| crystal | space group | case | functional | density of states within about 0.2 eV of the Fermi energy [states/eV per atom] |
|---|---|---|---|---|
| Hf4NbN5 (hafnium niobium nitride) | I4/m | (001) slab, 9.0 Å thick | HSE06 | 0.292 |